Simulation summary

An O atom (bonded to 2 In, 1 Ga and 1 Zn; 3.34 Å from the defect) at an O vacancy (charge +2; the missing O was bonded to 1 Ga and 2 Zn; nearest metals Zn at 1.9 Å, Zn at 2.0 Å, Ga at 2.2 Å, Zn at 3.3 Å and Ga at 3.5 Å) in low-density a-InGaZnO₄ (ρ = 5.24 g/cm³) was studied in HSE06 on r²SCAN geometries (remark: such values missed their lab check; a learned potential made the glass; the sign means little, as η is near 1), where its NQCC C_Q for ¹⁷O equals 2.13 MHz.